Formula, Space group, Theory, Remark, Result, measured
CdTeSe2, C2/m, rev-vdW-DF2, -, "density 6.249 g/cm³; b-axis lattice constant 4.029 Å; length of lattice vector c 7.933 Å; ∠(a, c) of the conventional cell 117.7 deg", -
NbRuCoAl, Pmmm, PBEsol, -, density 8.525 g/cm³; mean nearest-neighbour distance 2.603 Å; a 3.063 Å; b-axis lattice constant 4.210 Å; length of lattice vector c 4.228 Å; average distance from the Nb site to its 8 nearest neighbors 2.607 Å, -
PSnF7, P-1, r2SCAN+rVV10, -, density 4.289 g/cm³; mean nearest-neighbour distance 1.739 Å; a 4.591 Å; b-axis lattice constant 6.995 Å; length of lattice vector c 7.229 Å; average distance from the Sn site to its 3 nearest neighbors 2.312 Å, -
TiFe2Ga, P4/mmm, PBEsol, -, density 8.015 g/cm³; mean nearest-neighbour distance 2.491 Å; a 3.992 Å; length of lattice vector c 2.981 Å; average distance from the Ga site to its 8 nearest neighbors 2.491 Å, -
ordered Ga0.5Al0.5S, P-6m2, r2SCAN+D3(BJ), -, density 3.099 g/cm³; mean nearest-neighbour distance 2.314 Å; a 3.565 Å; length of lattice vector c 15.66 Å; average distance from the S site to its 3 nearest neighbors 2.314 Å, -
Ge3Sc2Se2Te4, R3m, r2SCAN+rVV10, -, density 5.487 g/cm³; mean nearest-neighbour distance 2.758 Å; a 3.990 Å; length of lattice vector c 64.28 Å; average distance from the Sc site to its 6 nearest neighbors 2.909 Å, -
KHf2Cl6, P-31m, r2SCAN, -, density 4.064 g/cm³; mean nearest-neighbour distance 2.607 Å; a 6.016 Å; length of lattice vector c 7.935 Å; average distance from the K site to its 6 nearest neighbors 3.130 Å, -
CuInGeS4, I-4, PBEsol, -, density 4.140 g/cm³; mean nearest-neighbour distance 2.278 Å; a 5.502 Å; length of lattice vector c 10.05 Å; average distance from the Cu site to its 4 nearest neighbors 2.274 Å, CuInGeS4 (tetragonal): density 4.02 g/cm³ (directly measured density)
AlB4N2P3, R3m, r2SCAN+rVV10, -, density 2.986 g/cm³; mean nearest-neighbour distance 1.775 Å; a 2.869 Å; length of lattice vector c 44.74 Å; average distance from the Al site to the atoms in its nearest-neighbour shell 1.946 Å, -
Ba4AsTe2I, I4/mmm, r2SCAN, -, density 4.858 g/cm³; mean nearest-neighbour distance 3.377 Å; a 6.977 Å; length of lattice vector c 14.13 Å; average distance from the As site to its 6 nearest neighbors 3.385 Å, -
CrZn12, Im-3, PBEsol, not the ground state, density 7.362 g/cm³; mean nearest-neighbour distance 2.610 Å; a 7.227 Å; average distance from the Zn site to its 11 nearest neighbors 2.701 Å, -
SrLaVO4, Fmm2, r2SCAN, -, density 6.026 g/cm³; mean nearest-neighbour distance 2.113 Å; a 5.469 Å; b-axis lattice constant 5.471 Å; length of lattice vector c 12.58 Å; d_min(V–any atom) 1.936 Å, -
Nb3InC, Cmcm, r2SCAN, -, density 8.235 g/cm³; mean nearest-neighbour distance 2.315 Å; a 3.207 Å; b-axis lattice constant 11.51 Å; length of lattice vector c 8.863 Å; average distance from the In site to its 8 nearest neighbors 2.925 Å, -
In5BN5P, Cm, r2SCAN, -, "density 6.157 g/cm³; mean nearest-neighbour distance 2.003 Å; a 18.40 Å; b-axis lattice constant 3.633 Å; length of lattice vector c 5.543 Å; ∠(a, c) of the conventional cell 93.05 deg", -
9R-ZnS, -, HSE06, -, density 4.051 g/cm³; mean nearest-neighbour distance 2.349 Å; a 3.835 Å; length of lattice vector c 28.23 Å; average distance from the S site to its 4 nearest neighbors 2.350 Å, "density 4.13 g/cm³ (matraite (3R), calculated from cell for pure ZnS, X-ray), a = 3.82, c = 28.08 Å (9R)"
HgIn4P4Te, R3m, r2SCAN, -, density 5.525 g/cm³; mean nearest-neighbour distance 2.573 Å; a 4.234 Å; length of lattice vector c 52.93 Å; average distance from the P site to its 4 nearest neighbors 2.567 Å, -